Calculated properties

When wz-AlN with a cation-site Ga concentration of 16.7% (fully relaxed, single Al40Ga8N48 SQS, single domain) is calculated with r2SCAN+rVV10 (remark: not checked against measurements), the piezoelectric constant e33 is 1.34 C/m², the piezoelectric constant e31 is -0.56 C/m², the piezoelectric constant e15 is -0.33 C/m² and the piezoelectric constant e31,f of a clamped film is -0.92 C/m².
We ran r2SCAN+rVV10 on polar orthorhombic (Pca21) ZrO2 with Al on 12.5% of the cation sites and F on 6.25% of the anion sites (stress-free, one quasi-random Zr28Al4O60F4 cell, single domain, axis 1 the long one and 3 along the polarization as counted from fluorite) (remark: not checked against measurements; the polar phase is strongly distorted; a more distorted form of the stress-free polar phase is lower) and found that its piezoelectric constant e33 is -2.47 C/m², its piezoelectric constant e31 is -2.05 C/m², its piezoelectric constant e32 is -1.75 C/m², its piezoelectric constant e15 is -0.36 C/m² and its piezoelectric constant e24 is 0.71 C/m².